Computed values

ordered Sn0.625Ge0.375O (P4mm, No. 99), P4mm order with 17% unlike pairs / DFT (LDA) (remark: doubtful: it includes the strain energy of another functional's geometry) / energy relative to the P4mm order with 50% unlike pairs 2.810 meV/atom